Al3GaInSb5 (Cm) (+0.8% equibiaxial strain in (001)) was studied in GAM, where its calculated E_gap equals 0.2 eV.

Within PBEsol, Bi2K2RbHg3 (P3m1) is found to have a mean density of states in a window of roughly ±0.2 eV centred on E_F of 0.333 states/eV per atom.